According to HSE06, Zr substituting for Hf in HfSb2 (I4/mcm) (1 in 8) has a substitution energy of -0.46 eV.

According to r2SCAN, orthorhombic HgCd₂SeTe₂ (Cmc2₁) has a lattice constant a of 13.62 Å, a lattice constant b of 7.854 Å and a lattice constant c of 7.445 Å.